Simulation summary

Within r2SCAN, Cu2Zr6O13 (space group P-1) (spin-restricted) is found to have a ΔEf of -3.19 eV atom⁻¹.